First-principles data

Si: silicon with 2 Pt and 2 H added, structure fcfb01
functional: PBEsol
E − E_initial: -1.29 eV